Calculated properties

[PBEsol on r²SCAN geometries] Ta5N6 (P63/mcm), Be_i defect (remark: not checked against measurements): Be defect formation energy (reference: elemental bulk Be) = 0.98 eV
[RPBE on r²SCAN geometries] Mo3Si (Pm-3n), K_Si defect, element-rich limits at μi = μi(pure element) or where a vacancy formation energy reaches zero, other compounds neglected (remark: not checked against measurements): solution energy of K under Mo-rich conditions, relative to bulk K = 7.81 eV, solution energy of K under Si-rich conditions, relative to bulk K = 9.03 eV